tetragonal copper dialuminide (I4/mcm), free-standing (110) slab, 0.99 nm thick,, ordered chlorine adsorption at 4.9 atoms/nm² on the upper face of a slab of 9 atomic planes, each side ending in Al initially 1.35 Å from the Al plane beneath; r²SCAN; relaxed interlayer spacing (layers 1 and 2 from the top) 1.380 Å; relaxed interlayer spacing (layers 2 and 3 from the top) 0.666 Å; relaxed interlayer spacing (layers 3 and 4 from the top) 0.875 Å